First-principles data

| compound | space group | system | functional | remark | result |
|---|---|---|---|---|---|
| CuAu-type In0.5Ga0.5As | - | substitutional Ta impurity at the Ga site, net spin 0 μB at charge +2 and 1 μB at charge +1 | HISS + one-dimensional multiphonon theory with HSE06 coupling | other routes probably dominate; such values missed their lab check badly, and real capture can be far faster | electron capture cross section by direct multiphonon emission at 300 K for the defect in charge state +2 1.3e-23 cm²; σp(T = 300 K) for direct multiphonon capture of a hole at a defect of charge +1 5.7e-20 cm² |
| 3C-silicon carbide | - | substitutional Ag impurity at the Si site, net spin 2 μB at charge -1 and 1 μB at charge -2 | HISS + one-dimensional multiphonon theory with HSE06 coupling | the spin is unsure; from an extrapolated curve; such values missed their lab check badly, and real capture can be far faster | electron capture cross section by direct multiphonon emission at 300 K for the defect in charge state -1 5.3e-17 cm² |
| tetragonal rutile tin dioxide | - | substitutional Fe impurity at the Sn site, net spin 3 μB at charge +1 and 4 μB at charge 0 | HSE06 + one-dimensional multiphonon theory | a lower electronic state was found; from an extrapolated curve; other routes probably dominate; such values missed their lab check badly, and real capture can be far faster | electron capture cross section by direct multiphonon emission at 300 K for the defect in charge state +1 3.1e-19 cm²; electron capture cross section by direct multiphonon emission at 150 K for the defect in charge state +1 1.5e-19 cm²; electron capture cross section by direct multiphonon emission at 450 K for the defect in charge state +1 1e-18 cm²; electron trapping coefficient at 300 K via direct multiphonon emission, trap charge state +1 prior to capture 7.7e-12 cm³/s; activation energy of the electron capture cross-section near 300 K, charge state +1 0.06 eV |
| rutile (titanium dioxide) | - | substitutional Pd impurity at the Ti site, net spin 1 μB at charge +1 and 0 μB at charge 0 | HSE06 + one-dimensional multiphonon theory | the same atoms are lower as another defect; depends on the cell's size; the host also self-traps holes; from an extrapolated curve; such values missed their lab check badly, and real capture can be far faster | σp(T = 300 K) for direct multiphonon capture of a hole at a defect of charge 0 1.4e-15 cm²; σp(T = 150 K) for direct multiphonon capture of a hole at a defect of charge 0 3.7e-16 cm²; σp(T = 450 K) for direct multiphonon capture of a hole at a defect of charge 0 2.5e-15 cm²; Cp (300 K, direct multiphonon capture, defect charge q = 0 before capture) 9.8e-09 cm³/s; activation energy of the hole capture cross section near 300 K for charge state 0 0.05 eV |
| ordered Hf0.5Zr0.5O2 | Pc | substitutional Rh impurity at the Hf site, net spin 1 μB at charge -2 and 0 μB at charge -3, in a metastable form at charge -3 | DD-r2SCAN + one-dimensional multiphonon theory with HSE06 coupling | a lower electronic state was found; one vibration describes it poorly; such values missed their lab check badly, and real capture can be far faster | electron capture cross section by direct multiphonon emission at 300 K for the defect in charge state -2 9e-18 cm² |
| wurtzite AlN | P63mc | C on Al's site, net spin 1 μB at charge 0 and 0 μB at charge -1 | HISS + one-dimensional multiphonon theory with HSE06 coupling | from an extrapolated curve; other routes probably dominate; such values missed their lab check badly, and real capture can be far faster | σp(T = 300 K) for direct multiphonon capture of a hole at a defect of charge -1 5.4e-22 cm² |
| CdTe (cadmium telluride) | - | substitutional Pd impurity at the Cd site, net spin 2 μB at charge 0 and 1 μB at charge -1 | HSE06 + one-dimensional multiphonon theory | from an extrapolated curve; other routes probably dominate; such values missed their lab check badly, and real capture can be far faster | σp(T = 300 K) for direct multiphonon capture of a hole at a defect of charge -1 1.2e-19 cm²; σp(T = 150 K) for direct multiphonon capture of a hole at a defect of charge -1 1.2e-23 cm²; σp(T = 450 K) for direct multiphonon capture of a hole at a defect of charge -1 7.2e-18 cm²; Cp (300 K, direct multiphonon capture, defect charge q = -1 before capture) 1.6e-12 cm³/s; activation energy of the hole capture cross section near 300 K for charge state -1 0.30 eV |
| α-aluminum oxide | R-3c | substitutional vanadium impurity at the Al site, net spin 2 μB at charge 0 and 3 μB at charge -1 | HISS + one-dimensional multiphonon theory with HSE06 coupling | such values missed their lab check badly, and real capture can be far faster | electron capture cross section by direct multiphonon emission at 300 K for the defect in charge state 0 4.5e-24 cm² |
| InGaZnO4 (IGZO) | P2/m | substitutional N impurity at the O site next to a substitutional Sn impurity at the In site, with its cations ordered, on the In site with 6 O neighbours at a mean 2.19 Å and the O site with 1 Ga + 3 In neighbours at a mean 2.15 Å, net spin 1 μB at charge +3 and 2 μB at charge +2, in a metastable form at charge +2 | HISS + one-dimensional multiphonon theory with HSE06 coupling | it has rearranged away from the named sites; one charge is never the lowest (negative U); the pair isn't bound at some charges; one vibration describes it poorly; from an extrapolated curve; near or past the s-wave limit, so it only shows fast capture; such values missed their lab check badly, and real capture can be far faster | electron capture cross section by direct multiphonon emission at 300 K for the defect in charge state +3 1.6e-13 cm² |
| β-gallium(III) oxide | C2/m | substitutional Li impurity at the Ga site next to a vacant O site, on the O site with 3 Ga neighbours at a mean 1.91 Å and the Ga site with 6 O neighbours at a mean 2.00 Å, net spin 1 μB at charge -1 and 0 μB at charge -2, in a metastable form at charge -2 | r2SCAN + one-dimensional multiphonon theory with HSE06 coupling | one charge is never the lowest (negative U); the host also self-traps holes; from an extrapolated curve; other routes probably dominate; such values missed their lab check badly, and real capture can be far faster | σp(T = 300 K) for direct multiphonon capture of a hole at a defect of charge -2 1e-15 cm² |
| InP (indium phosphide) | - | native In interstitial, net spin 1 μB at charge +2 and 0 μB at charge +1 | r2SCAN + one-dimensional multiphonon theory with HSE06 coupling | other routes probably dominate; such values missed their lab check badly, and real capture can be far faster | electron capture cross section by direct multiphonon emission at 300 K for the defect in charge state +2 1.4e-15 cm²; σp(T = 300 K) for direct multiphonon capture of a hole at a defect of charge +1 1.3e-21 cm² |
| beta-silicon nitride | P6_3/m | substitutional Ge impurity at the Si site next to a substitutional Hf impurity at the Si site, net spin 1 μB at charge -1 and 0 μB at charge -2, in a metastable form at charge -1 | r2SCAN + one-dimensional multiphonon theory with HSE06 coupling | it has rearranged away from the named sites; one charge is never the lowest (negative U); one vibration describes it poorly; such values missed their lab check badly, and real capture can be far faster | electron capture cross section by direct multiphonon emission at 300 K for the defect in charge state -1 2.2e-24 cm² |
| AlAs (aluminum arsenide) | - | vacant As site, net spin 0 μB at charge +1 and 1 μB at charge 0 | HSE06 + one-dimensional multiphonon theory | one charge is never the lowest (negative U); the carrier changes its orbital on the way; from an extrapolated curve; such values missed their lab check badly, and real capture can be far faster | σp(T = 300 K) for direct multiphonon capture of a hole at a defect of charge 0 9.5e-19 cm²; σp(T = 150 K) for direct multiphonon capture of a hole at a defect of charge 0 4.6e-21 cm²; σp(T = 450 K) for direct multiphonon capture of a hole at a defect of charge 0 1.3e-17 cm²; Cp (300 K, direct multiphonon capture, defect charge q = 0 before capture) 1.1e-11 cm³/s; activation energy of the hole capture cross section near 300 K for charge state 0 0.19 eV |
| Si (silicon) | - | Te at a substitutional site next to a C interstitial, net spin 0 μB at charge +2 and 1 μB at charge +1 | r2SCAN + one-dimensional multiphonon theory with HSE06 coupling | the carrier changes its orbital on the way; such values missed their lab check badly, and real capture can be far faster | σp(T = 300 K) for direct multiphonon capture of a hole at a defect of charge +1 3.1e-21 cm² |
| GaN (gallium nitride) | - | substitutional Sc impurity at the Ga site next to a native N interstitial, net spin 1 μB at charge +2 and 2 μB at charge +1 | HISS + one-dimensional multiphonon theory with HSE06 coupling | the carrier changes its orbital on the way; from an extrapolated curve; such values missed their lab check badly, and real capture can be far faster | σp(T = 300 K) for direct multiphonon capture of a hole at a defect of charge +1 1.5e-17 cm² |
| hafnon (hafnium silicate) | - | substitutional Fe impurity at the Hf site, net spin 7 μB at charge +1 and 6 μB at charge 0, in a metastable form at charge +1 | HSE06 + one-dimensional multiphonon theory | the spin is unsure; from an extrapolated curve; such values missed their lab check badly, and real capture can be far faster | σp(T = 300 K) for direct multiphonon capture of a hole at a defect of charge 0 6.8e-16 cm²; σp(T = 150 K) for direct multiphonon capture of a hole at a defect of charge 0 9.3e-17 cm²; σp(T = 450 K) for direct multiphonon capture of a hole at a defect of charge 0 1.8e-15 cm²; Cp (300 K, direct multiphonon capture, defect charge q = 0 before capture) 4.2e-09 cm³/s; activation energy of the hole capture cross section near 300 K for charge state 0 0.07 eV |